Task: estimate the rev-vdW-DF2 on r2SCAN+rVV10 geometries result for the reaction Zn-O + HF → Zn-F + H-O of one molecule with one Zn-O bond in amorphous ZnSnO3 (mean over 3 typical bonds) (remark: the same calculation in r2SCAN+rVV10 missed its lab check on reaction energies; a learned potential made the glass; the search is unsure in glasses with a metal; many such bonds gave no path; at some sites the attacked bond doesn't fully break; at some sites it includes a lasting rearrangement of the glass).
Answer: product-state energy with the free molecule plus empty glass as the zero of energy (negative = more stable) 0.28 eV

Task: estimate the optB88-vdW//rev-vdW-DF2 result for the bond-breaking step that turns adsorbed HfH(NH)F into adsorbed HfH(NH) plus fluorine adatom on Hf/N-terminated HfN(100) (remark: this method puts whole depositions too far uphill).
Answer: reaction energy with each species adsorbed separately 0.40 eV

Q: What does rev-vdW-DF2//r2SCAN+rVV10 give for the reaction O-H* + SiF4 → O-SiF3* + HF (first ligand exchange) on hydroxylated α-Al2O3(0001), with 15.3 bridging OH per nm² (1.37 nm² cell) (remark: not checked against measurements)?
A: The net energy change from isolated reactants to isolated products is -0.01 eV, the reaction energy from separated reactants to separated products at the most favorable site found is -0.20 eV, the relative energy of the adsorbed product state before desorption (separated reactants = 0) is -0.73 eV and the energy cost of releasing the product molecule from the surface into the gas phase is 0.72 eV.

Task: estimate the optB88-vdW//rev-vdW-DF2 result for the reaction AlH3(N(CH3)3)* → AlH2(N(CH3)3)* + H* on Al/Cu-terminated θ-CuAl2(101) (remark: this method puts whole depositions too far uphill; a bond is so stretched that an adsorbate may be little more than its pieces).
Answer: reaction energy with each species adsorbed separately -0.21 eV

Q: What does r2SCAN+rVV10 give for the reaction H* + H* → H2(g) (recombinative desorption) at two bonded surface atoms (In-H and P-H) on otherwise adsorbate-free InP(110) surface (1.47 nm² slab cell) (remark: not checked against measurements)?
A: The net reaction energy to the desorbed, separated products is 0.28 eV, the energy change of reaction up to the adsorbed products is 0.18 eV and the E_des (product) is 0.10 eV.

Q: What does optB88-vdW//rev-vdW-DF2 give for cyclo[CH2CHCHCH2CHCHCHCH]_ad + O_ad → cyclo[CH2CHCHCHCHCHCHCH]_ad + OH_ad on the (100) surface of Rh (remark: not checked against measurements)?
A: The reaction energy with each species adsorbed separately is -0.52 eV.

Task: estimate the PBE0-D3(BJ) on r2SCAN+rVV10 geometries result for the reaction Hf-O + NH3 → Hf-NH2 + H-O of one molecule with one Hf-O bond in HfAl2O5 in non-crystalline form (avg. over 3 typical bond sites) (remark: the same calculation in r2SCAN+rVV10 missed its lab check on reaction energies; a learned potential made the glass; the search is unsure in glasses with a metal; at some sites the attacked bond doesn't fully break).
Answer: product-state energy with the free molecule plus empty glass as the zero of energy (negative = more stable) 1.64 eV

Q: What does optB88-vdW//rev-vdW-DF2 give for ZrF4(ad) + H(ad) → ZrF3(ad) + HF(ad) on Si-terminated ZrSi2(021), axes chosen so that c < a < b (remark: this method puts whole depositions too far uphill)?
A: The reaction energy with each species adsorbed separately is 1.50 eV.

Task: estimate the HSE06-D3(BJ)//r2SCAN+rVV10 result for the reaction Mg-O-H* + SiH3(NiPr2) → Mg-O-SiH3* + HNiPr2 (next cycle's ligand exchange; following O-H* + MgCp2 → O-Mg(C5H5)* + CpH and then O-Mg(C5H5)* + H2O → O-Mg(OH)* + CpH; the grafted Mg is bonded to two O and one OH of the surface) on α-cristobalite SiO2(101) with 4.9 single silanols per nm² (1.63 nm² cell) (remark: not checked against measurements; the reference surface relaxed to a lower form; the starting fragment isn't quite the equation's; the surface rearranged as it relaxed).
Answer: net energy change from isolated reactants to isolated products -0.62 eV

Task: estimate the r2SCAN+rVV10//rev-vdW-DF2 result for the reaction Al(N(CH3)2)2(iPr-amd)* → Al(N(CH3)2)(iPr-amd)* + N(CH3)2* on Al/Cu-terminated η2-CuAl(001) (axes b < c < a) (iPr-amd: N,N'-diisopropylacetamidinate) (remark: this method puts whole depositions too far uphill).
Answer: reaction energy with each species adsorbed separately 0.01 eV

Q: What does HSE06-D3(BJ)//r2SCAN+rVV10 give for the etch step (*NH)2(*O)Si(OH) + HF(g) + NH3(g) → (*NH)2SiF(OH) + *OH + NH3(g) (HF breaking the Si-O back bond, with NH3 as the proton's relay) on amorphous Si2N2O surface bearing 1.7 NH2 groups, 3.4 OH groups and 3.4 NH groups per square nanometer (reacting Si: initial d(Si-O) = 1.62, 1.66 Å, d(Si-N) = 1.70, 1.73 Å, 1.66 Å bond broken, 1.18 nm² supercell) (remark: not checked against measurements; its edge-sharing tetrahedra may be unusually reactive; one patch of a glass that a learned potential made; one site of one small amorphous model; the surface is metastable, as it has a lower form)?
A: The net energy change from isolated reactants to isolated products is -0.77 eV, the relative energy of the adsorbed product state (separated reactants = 0) is -1.30 eV and the energy required to desorb the volatile reaction product is 0.53 eV.

Task: estimate the rev-vdW-DF2 result for the reaction SiHC(CH3)(NCH3)2* → Me-amd* + SiH* on Ni/Si-terminated NiSi(010) (axes b < a < c) (Me-amd: N,N'-dimethylacetamidinate) (remark: not checked against measurements).
Answer: reaction energy with each species adsorbed separately -1.00 eV

Q: What does RPBE//rev-vdW-DF2 give for CH3NCH2* → CH2NCH2* + H* on Pt(111) (remark: not checked against measurements)?
A: The reaction energy with each species adsorbed separately is 0.12 eV.

Task: estimate the r2SCAN+rVV10 result for the reaction AsH* → As* + H* (decomposition of an adsorbed fragment; the group's H moves to a surface Si atom that is two bonds from its site) bridging the two atoms of one dimer (Si and Si) on otherwise clean Si0.5Ge0.5(001)-2×1, strained to the lattice of Si (−2.0%) (2.36 nm² cell) (remark: not checked against measurements; one random arrangement of the alloy).
Answer: reaction energy -0.13 eV

Q: What does r2SCAN+rVV10//rev-vdW-DF2 give for the reaction MoO2(acac)2* → MoO(acac)2* + O* on Mo(111) (acac: acetylacetonate) (remark: this method puts whole depositions too far uphill)?
A: The reaction energy with each species adsorbed separately is -0.94 eV.

Q: What does r2SCAN+rVV10//rev-vdW-DF2 give for the reaction Al(CH3)3* → Al(CH3)2* + CH3* on Al/Ni-terminated NiAl(110) precovered with 1.2 iPr-dad per nm² (1.64 nm² cell, iPr-dad: 1,4-diisopropyl-1,4-diazabutadiene) (remark: this method puts whole depositions too far uphill)?
A: The reaction energy with each species adsorbed separately is -0.31 eV.

Q: What does RPBE//rev-vdW-DF2 give for the reaction H2O* + O* → 2 OH* on Al/Rh-terminated RhAl(110) precovered with 8.9 O per nm² (1.01 nm² cell) (remark: not checked against measurements; the surface itself rearranges; the layer rearranges into a higher form than its reference, and a lower one may exist; may include a further rebuilding of the surface)?
A: The reaction energy with each species adsorbed separately is -0.75 eV.

Task: estimate the RPBE//rev-vdW-DF2 result for the reaction HCHO* → HCO* + H* on Ru(0001) precovered with 1.3 cod per nm² (1.59 nm² cell, cod: 1,5-cyclooctadiene) (remark: not checked against measurements).
Answer: reaction energy with each species adsorbed separately -0.33 eV

Task: estimate the optB88-vdW//rev-vdW-DF2 result for the reaction SiH3I* → SiH2I* + H* on Sc/Si-terminated ScSi(010) (axes c < a < b) (remark: not checked against measurements; a pose with a barely broken bond is lower; a bond is so stretched that an adsorbate may be little more than its pieces).
Answer: reaction energy with each species adsorbed separately -0.61 eV

Q: What does rev-vdW-DF2 give for the reaction cyclo[CH2CH2CH2CH2CH2]* → cyclo[CH2CH2CH2CH2CH]* + H* on Al-terminated D023-ZrAl3(110) (remark: not checked against measurements)?
A: The reaction energy with each species adsorbed separately is 0.19 eV.

Task: estimate the RPBE//rev-vdW-DF2 result for *CH3CH(CH3)NCHCHNC(CH3)CH3 + *O → *CH3CH(CH3)NCHCNC(CH3)CH3 + *OH on Ni(111) (remark: not checked against measurements).
Answer: reaction energy with each species adsorbed separately -0.03 eV

Q: What does optB88-vdW//rev-vdW-DF2 give for the reaction MoCp2* → Mo(cyclo[CCHCHCHCH])(Cp)* + H* on Mo/Si-terminated tetragonal MoSi2(110) (remark: this method puts whole depositions too far uphill; an adsorbate's ring lies on the surface, and has nearly left its metal)?
A: The reaction energy with each species adsorbed separately is -0.20 eV.

Q: What does rev-vdW-DF2 give for Si3H8* → SiH3SiH2SiH2* + H* on Ru/Si-terminated CsCl-type RuSi(110) with 14.4 Si/nm² preadsorbed (simulation cell of 0.97 nm² in the surface plane) (remark: not checked against measurements; the surface itself rearranges)?
A: The reaction energy with each species adsorbed separately is -0.44 eV.

Q: What does optB88-vdW//rev-vdW-DF2 give for CH2NH* dissociation into CH2* and NH* on the Al/Ru-terminated RuAl(110) surface (remark: not checked against measurements)?
A: The reaction energy with each species adsorbed separately is -0.44 eV.